Calculations on an O atom (bonded to 4 In; to 3 In without the defect; 2.74 Å from the defect) at interstitial H (charge -1; as H on metal; nearest metals In at 1.8 Å, Zn at 1.9 Å, In at 2.8 Å, Zn at 2.9 Å and In at 2.9 Å) in amorphous oxide of In and Zn in the atomic ratio 5:1 with r²SCAN (remark: such values missed their lab check; a learned potential made the glass; usually not the lowest form at this charge) yield a ¹⁷O C_Q of 1.18 MHz and an asymmetry parameter η of the electric field gradient tensor of 0.80. Calculations on an O atom (bonded to 1 In, 1 Ga and 1 Zn; 1.67 Å from the defect) at interstitial H (charge +1; as a hydroxyl; nearest metals Ga at 2.2 Å, Ga at 2.4 Å, Zn at 2.5 Å, In at 3.0 Å and In at 3.0 Å) in amorphous mixed oxide of indium, gallium and zinc in the atomic proportions 3:2:1 with LAK on r2SCAN geometries (remark: such values missed their lab check; a learned potential made the glass) yield a ¹⁷O C_Q of -3.45 MHz.